Task: estimate the PBE result for K2CaC2O6 (R-3m) (-1% biaxial strain in the (0001) plane).
Answer: static k value 7.2